Mg2PbSiSb4 (I-4), +1.6% biaxial strain in the (001) plane
functional: PET-MAD-S 1.6+D3(BJ) (machine-learned potential)
cell volume per atom: 33 Å^3/atom

Sc3Zr (Pm-3m, no. 221)
functional: MACE-MPA-0 (machine-learned potential)
cell volume per atom: 24 Å^3/atom